Calculated properties

Q: What does DFT (PBEsol) give for Sn_W (6-fold site) in alpha-W2La2O9 (1 out of 4)?
A: The theoretical gap between filled and empty levels is 0.254 eV.

Q: What does hybrid DFT (HSE06) give for YIrSi (Pnma)?
A: The density of states within about 0.4 eV of the Fermi level is 0.221 states/eV per atom.

Task: estimate the hybrid DFT (HSE06) result for Pd4LaSe2 (P42/mnm).
Answer: density of states within about 0.4 eV of the Fermi level 0.358 states/eV per atom

Task: estimate the DFT (LDA) result for a neutral Zn vacancy in Ca2ZnNSb (P4/mmm) (30-atom cell, from the pure elements) (remark: doubtful: it includes the strain energy of another functional's geometry).
Answer: formation energy 0.80 eV

Task: estimate the MACE-MPA-0 (machine-learned potential) result for neutral B_i in Ti6NO (P-31c) (pure-element reservoirs, 64-atom supercell).
Answer: formation energy -0.49 eV

Q: What does DFT (PBEsol) give for the (110) surface plane of CuPd8 (I4/mmm) (film thickness 11.5 Å)?
A: The density of states within about 0.2 eV of the Fermi level is 1.651 states/eV per atom.

Q: What does DFT (PBEsol) give for a (100)-oriented film of ordered Cs0.6Rb0.4I (roughly 8 Å in thickness, a {211} face of the cubic parent, outermost cesium substituted with sodium)?
A: The ionization potential is 5.82 eV.

Task: estimate the MACE-MPA-0 (machine-learned potential) result for the (0001) surface plane of NiCo2Ta (R-3m) (film thickness 12.3 Å).
Answer: surface energy 2.71 J/m2

Task: estimate the hybrid DFT (HSE06) result for Cd_Si in SrSi2-type BaSi2 (doped with 3.12% cadmium).
Answer: theoretical widest gap near the Fermi level 0.391 eV and theoretical gap between filled and empty levels 0.391 eV
Measurements on undoped BaSi2 (orthorhombic) find a band gap of 1.3 eV (polycrystal, resistivity vs temperature).

Task: estimate the DFT (r2SCAN) result for Cl_I (2-fold site) in Bi6PbPtI12 (R-3) (1 out of 24) (remark: doubtful: it includes the strain energy of another functional's geometry).
Answer: substitution energy -0.53 eV

Task: estimate the HSE12s result for the (100) surface plane of TiSr2O3F2 (P4/nmm) (film thickness 3.8 Å).
Answer: theoretical smallest direct gap 5.785 eV

Task: estimate the DFT (LDA) result for Sr2CaV2O8 (Cm) (remark: doubtful: it includes the strain energy of another functional's geometry).
Answer: energy of mixing from Ca3V2O8 and Sr3V2O8 in the C2/m structure 4.782 meV/atom